Calculated properties

Formula; System; Theory; Remark; Ir 4f7/2 core-level binding energy relative to EF (calibrated against one experimental peak) [eV]; Binding energy offset of the iridium 4f7/2 photoemission peak from the substrate's own peak [eV]; Ir 4f7/2 XPS shift due to initial-state effects, measured from the substrate's own peak [eV]; Final-state component of the Ir 4f7/2 CLS (referenced to the substrate line) [eV]
adsorbate-free Ir(111); "surface Ir atom (bonded to H and 9 Ir, and to N of the adsorbate; 0.3 Å above the adsorbate-free surface's top heavy atom) beside the adsorbed product of the step NH2* → NH* + H* (earlier: NH2 is adsorbed alone), at a coverage of 0.98/nm²"; r²SCAN ΔSCF on r²SCAN+rVV10 geometries; the product may have lower forms; 60.88; 0.07; -0.17; 0.24